DFT results

Ni4ZnB [Immm] was studied in DFT (r2SCAN), where its electronic density of states at the Fermi level N(E_F) equals 0.50 per eV per atom.